DFT results

PBEsol gives YCo2BGe (space group No. 107) a ΔHf of -0.61 eV/atom. As measured, unstrained SiC (2H, P63mc) has a band gap of 3.2 eV. DD-r2SCANH gives 2H-SiC (space group P63mc) (+1.5% biaxial strain in the (11-20) plane, other dimensions held) a theoretical band gap of 3.39 eV.